compound	theory	remark	result
PtSi contact on Si (100), with segregated In	r²SCAN with HSE06 band edges	this method failed a lab check: a barrier's change on adding atoms	electron barrier 0.779 eV; hole barrier 0.340 eV
Fm-3m Pt(100) on Fm-3m BaO(100)	r²SCAN+rVV10	-	shortest distance across 2.21 Å; interface dipole 4.09 eV